DFT results

α-cristobalite SiO2(101) surface with 4.9 single silanol groups per nm², C atom (in C6H17N2OZr; bonded to 2 H, N and C; one of 2 alike) of the adsorbed product of the step O-Zr(NEtMe)3* + H2O → O-Zr(NEtMe)2(OH)* + HNEtMe (earlier: Zr(NEtMe)4 binds at O-H and loses NEtMe as HNEtMe), at a coverage of 0.61/nm² / PBEsol ΔSCF on r2SCAN+rVV10 geometries (remark: not checked against measurements; the product may have lower forms) / core-level C 1s binding-energy shift (relative to C bonded to 2 H, N and C in gaseous Zr(NEtMe)4) -0.15 eV
ZrSiO4 (I41/amd), P on Si's site, net spin 1 μB at charge -2 and 0 μB at charge -3, in a metastable form at charge -2 / DD-r2SCAN (remark: it has rearranged away from the named sites; one charge is never the lowest (negative U); such values missed their lab check) / relaxation energy (charge -2, from the geometry of charge -3) 1.50 eV / Huang Rhys factor (charge -2, from the geometry of charge -3) 50 / effective phonon energy (charge -2, along the -2/-3 configuration coordinate) 26 meV / relaxation energy (charge -3, from the geometry of charge -2) 1.69 eV / Huang Rhys factor (charge -3, from the geometry of charge -2) 41 / effective phonon energy (charge -3, along the -2/-3 configuration coordinate) 37 meV
Ru2Si (Pnma), free-standing 0.2 nm thick (010) film, 1 atomic layer, 300 K, current along [100] / r2SCAN (remark: not checked against measurements; magnetic here, unlike the bulk, perhaps spuriously) / ballistic conductance per width (Fermi level shifted by -0.2 eV) 3.07 G₀/nm / ballistic conductance per width (Fermi level shifted by -0.1 eV) 2.52 G₀/nm / ballistic conductance per width (Fermi level shifted by +0.1 eV) 3.24 G₀/nm / ballistic conductance per width (Fermi level shifted by +0.2 eV) 3.34 G₀/nm
reaction Ni(CH2CHCH2)(Cp)* → Ni(Cp)* + CH2CHCH2* on Ni-terminated δ-Ni2Si(100) (axes b < a < c) precovered with 3.8 Cl per nm², slab area 1.05 × 10⁻¹⁴ cm² per cell / rev-vdW-DF2 (remark: this method missed its lab check on clean surfaces' barriers; the barrier may be too high, as the path starts above the reactants' lowest state; the layer rearranges into a higher form than its reference, and a lower one may exist) / energy of the transition state relative to the gas-phase reactant -1.80 eV
vapor-phase conversion of HfF4 and In(CH3)3 into Hf(CH3)F3 and In(CH3)2F by exchange of ligands / PW6B95-D3(BJ)//ωB97X-D3(BJ) (remark: not checked against measurements) / reaction enthalpy at 298 K 89.5 kJ/mol
gas-phase reaction TiH2I2 + H2 → TiH3I + HI / ωB97X-D3(BJ) / Ti-H distance (new bond in the first product) 1.68 Å / Ti-H Mayer bond order (new bond in the first product) 0.97 / Hirshfeld charge on the Ti in the first product 0.46 e / H-I distance (new bond in the second product) 1.61 Å / H-I Mayer bond order (new bond in the second product) 0.99
the reaction Ir(EtCp)* + O* → Ir* + cyclo[C(CH2CH3)(O)CHCHCHCH]* on Ir(100) / harmonic transition-state theory on r2SCAN+rVV10//rev-vdW-DF2 (remark: the same calculation in rev-vdW-DF2 missed its lab check on barriers; only an estimate, as no saddle converged) / log10 of the forward rate constant in s⁻¹ (200 °C, per site at unit coverages) -17.8 / log10 of the forward rate constant in s⁻¹ (300 °C, per site at unit coverages) -12.6 / log10 of the forward rate constant in s⁻¹ (400 °C, per site at unit coverages) -8.9 / log10 of the backward rate constant in s⁻¹ (300 °C, per site at unit coverages) -5.0
a rearranged form of amorphous Al2O3 with F, after adsorbing 7.2 HF per nm², 1.11 nm² cell / r2SCAN+rVV10 (remark: a rebuilt layer, which a real surface needn't reach; one patch of a glass that a learned potential made) / number of broken back bonds in the cell 11
gallium zinc oxide (amorphous, 1 Ga per 1 Zn), Ga atom (bonded to 5 O; 3.49 Å from the defect) at interstitial H (charge -1; as H on metal; nearest metals Ga at 1.6 Å, Zn at 2.1 Å, Ga at 2.9 Å, Zn at 3.0 Å and Zn at 3.3 Å) / r2SCAN (remark: such values missed their lab check; a learned potential made the glass; usually not the lowest form at this charge) / quadrupole coupling C_Q of ⁷¹Ga 19.7 MHz / field-gradient asymmetry η 0.21
Mo(110) with half a monolayer of O adsorbed at three-fold hollows in a (2×1) pattern, surface Mo atom (bonded to 2 O and 10 Mo, and to Mo of the adsorbate; 1.2 Å below the adsorbate-free surface's top heavy atom) beside the adsorbed product of the step MoO2Cl2 → MoO2Cl* + Cl*, at a coverage of 0.89/nm² / r2SCAN ΔSCF on r2SCAN+rVV10 geometries (remark: its lab check passed, but had no case like this; the product may have lower forms) / core-level Mo 3d5/2 binding energy (from the Fermi level, calibrated to one measured line) 228.11 eV / core-level Mo 3d5/2 binding-energy shift (relative to the substrate's own line) 0.22 eV / initial-state part of the Mo 3d5/2 shift (relative to the substrate's own line) 0.17 eV / final-state (screening) part of the Mo 3d5/2 shift (relative to the substrate's own line) 0.05 eV
acidic hydrolytic scission of Si-H in the SiGe cluster model SiH2(GeH3)-H by H3O⁺ in water, direct mechanism with no adduct intermediate, 3 additional explicit waters, etchant concentration 1 mol/L / ωB97M-V/SMD//B3LYP-D4 (remark: this method missed its lab check; the change with temperature is unreliable; probably too high, as the hydronium must stay beside the bond) / Gibbs energy barrier at 80 °C (largest rise from the reactants or any minimum reached first) 142.5 kJ/mol / log10 of the Eyring rate per bond in s⁻¹ (80 °C, 1 mol/L of etchant) -8.2 / Gibbs energy barrier at 160 °C (largest rise from the reactants or any minimum reached first) 156.7 kJ/mol / log10 of the Eyring rate per bond in s⁻¹ (160 °C, 1 mol/L of etchant) -5.9
SiO2 on Si0.5Ge0.5(001) strained to Si, Si dangling bond (backed by two Si and one Ge, a centre of the Pb family) near the interface, 0.9 Å into the Si0.5Ge0.5 from interface 1, total charge 0, reaction: Si-H → bare Si + H on a nearby anion / HSE06 + transition-state theory with a kT/h prefactor (remark: one path at one site in one model; this method missed its lab check) / log10 of the zero-point-corrected forward rate per second (at 125 °C) -12.1 / log10 of the zero-point-corrected forward rate per second (at 400 °C) -1.7
(0001)-oriented wurtzite-type ZnO between N-terminated WN(0001) electrodes at zero bias, 8-cation-layer film, WN electrodes (NiAs structure) strained to the film's lattice, monodomain, sharp interfaces / RPBE on r2SCAN+rVV10 geometries (remark: not checked against measurements; an electrode reconstructed; a band edge is near the Fermi level in r2SCAN+rVV10, so carriers may spill into the film) / out-of-plane electric field in the film (negative if it opposes the polarization) 1.5 MV/cm
monoclinic hafnium oxide (#14), Ti interstitial defect, defect charge of 0 / r2SCAN (remark: such values missed their lab check; the ground state's spin is unsure) / initial-state O 1s binding-energy shift from the perfect crystal (mean over 2 atoms 2.1 Å from the defect's centre, the lower in value of 2 sorts there) 0.42 eV / initial-state O 1s binding-energy shift from the perfect crystal (mean over 2 atoms 2.1 Å from the defect's centre, the higher in value of 2 sorts there) 0.50 eV / initial-state O 1s binding-energy shift from the perfect crystal (one atom 2.5 Å from the defect's centre) 0.32 eV / initial-state O 1s binding-energy shift from the perfect crystal (one atom 2.6 Å from the defect's centre) 0.22 eV / initial-state O 1s binding-energy shift from the perfect crystal (one atom 3.2 Å from the defect's centre, the lower in value of 2 sorts there) -0.14 eV / initial-state O 1s binding-energy shift from the perfect crystal (one atom 3.2 Å from the defect's centre, the higher in value of 2 sorts there) -0.05 eV
clean InP(110), reaction Ga(C2H5)3(g) → Ga(C2H5)2* + C2H5* (dissociative adsorption; Ga(C2H5)2 goes to the P atom and C2H5 to the In atom) at two top atoms that face each other across a trough (bare In and bare P), 1.47 nm² cell / RPBE//r2SCAN+rVV10 (remark: r2SCAN+rVV10 missed its lab check on barriers) / activation barrier (from the adsorbed state) 0.13 eV / transition-state energy (relative to the separated reactants) 0.23 eV / reverse barrier 0.10 eV / overall barrier (largest rise from any state to a later one) 0.23 eV
amorphous In-Zn oxide (In:Zn = 1:2), O atom (bonded to 2 In and 2 Zn; 3.32 Å from the defect) at interstitial H (charge -1; as H on metal; nearest metals Zn at 1.6 Å, Zn at 1.9 Å, In at 2.2 Å, Zn at 3.0 Å and In at 3.4 Å) / r2SCAN (remark: such values missed their lab check; a learned potential made the glass; usually not the lowest form at this charge) / quadrupole coupling C_Q of ¹⁷O -1.90 MHz / field-gradient asymmetry η 0.36
amorphous 1:1:2 indium-gallium-zinc oxide, In atom (neighbours O at 2.11, 2.16 and 2.18 Å; H at 2.05 Å; nearest metal Zn at 2.78 Å; 1.63 Å from the defect) with the most spin in its sphere at an O vacancy holding one H (charge 0; as H on metal; the missing O was bonded to 1 In, 1 Ga and 2 Zn; nearest metals In at 1.6 Å, Zn at 2.3 Å, Zn at 2.4 Å, Ga at 2.4 Å and Ga at 3.5 Å) / LAK on r2SCAN geometries (remark: a learned potential made the glass; this form is never the stable one in HSE06) / net s spin on the atom (in its PAW sphere) 0.125 electrons / net p spin on the atom (in its PAW sphere) 0.066 electrons / net d spin on the atom (in its PAW sphere) 0.003 electrons
Si–N bond cleavage in SiF3-NHSi(CH3)3 (a cluster model of SiCN) by H3PO4 in aqueous solution, plus 3 explicit H2O, etchant conc. 1 M, proceeding associatively / r2SCAN-D4/SMD//B3LYP-D4 (remark: this method missed its lab check; in ωB97M-V/SMD it lies below a neighboring minimum, so is no barrier from that side) / Gibbs energy of the first transition state relative to the separated reactants (Si-O forms, 25 °C) 26.4 kJ/mol / Gibbs energy of the fourth transition state relative to the separated reactants (H transfer, 25 °C) -41.3 kJ/mol
TaN (P-62m), In migration by the vacancy mechanism, on Ta's site, paired with a vacancy of Ta / r2SCAN (remark: this method missed its lab check; may not be converged with the cell's size) / activation energy of diffusion at a fixed vacancy concentration 4.57 eV
clean In0.5Ga0.5As(110) surface, etch step COF2(g) → COF (on 1 As) + F (on 1 In) (COF2 breaking its C-F bond), simulation box with 1.46 nm² in-plane area / r2SCAN+rVV10 (remark: not checked against measurements; the alloy is an ordered stand-in; the path starts from an adduct; the saddle covers only a later part of the step) / activation barrier (from the adsorbed state) 0.06 eV / transition-state energy (relative to the separated reactants) -0.52 eV / overall barrier (largest rise from any state to a later one) 0.06 eV
near-interface N dangling bond with three Ga back bonds for SiO2 on polar-oriented Al0.25Ga0.75N, 1.0 Å into the Al0.25Ga0.75N from interface 2, the N face, (000-1), of Al0.25Ga0.75N against SiO2, total charge 0, reaction: N-H + H′2 → N-H′ + HH′ / r2SCAN+rVV10 (remark: one path at one site in one model; not checked against measurements) / forward barrier 3.38 eV / reverse barrier 3.38 eV / reaction energy (final less initial state) 0.00 eV
Ge(100)-(2×1), with one OH and one H on each dimer, and every OH on the same side of the row, reaction O-H* + Ta(NMe2)5 → O-Ta(NMe2)4* + HNMe2 (first ligand exchange), 1.28 nm² cell / r2SCAN+rVV10 (remark: this method missed its lab check on barriers) / activation barrier (from the adsorbed state) 0.11 eV / transition-state energy (relative to the separated reactants) -0.94 eV / reverse barrier (from the adsorbed products) 1.36 eV / overall barrier (largest rise from any state to a later one, desorption included) 1.02 eV
Ga2O3 (amorphous), O atom (neighbours Ga at 1.79 Å (which has 4 O), Ga at 1.82 Å (5 O)), sample 6, generated by quenching, no defect introduced / HSE06 ΔSCF on r2SCAN geometries (remark: not checked against measurements; a learned potential made the glass) / core-level O 1s binding-energy shift (relative to its element's mean in the defect-free film) -0.84 eV
amorphous 4:1:1 indium-gallium-zinc oxide, In atom (bonded to 5 O; to 6 O without the defect; 2.31 Å from the defect) at an O vacancy (charge 0; the missing O was bonded to 3 In and 2 Zn; nearest metals In at 1.5 Å, In at 2.3 Å, In at 2.4 Å, Zn at 2.4 Å and Zn at 2.5 Å) / LAK on r2SCAN geometries (remark: such values missed their lab check, which had only other elements; a learned potential made the glass; the sign means little, as η is near 1) / quadrupole coupling C_Q of ¹¹⁵In -156 MHz